compound	system	theory	remark	initial-state contribution to the Zr 3d core-level shift relative to the perfect crystal [eV]
monoclinic ZrO$_{2}$	fluorine–gallium complex ($\mathrm{F_{O}}$–$\mathrm{Ga_{Zr}}$), charge -2, on the O site with 3 Zr at 2.05 to 2.16 Å, atom: Zr with 6 O at 2.05 to 2.25 Å and 1 F at 2.21 Å, 2.2 Å from the defect	r2SCAN ΔSCF	such values missed their lab check, which had only other elements	-0.22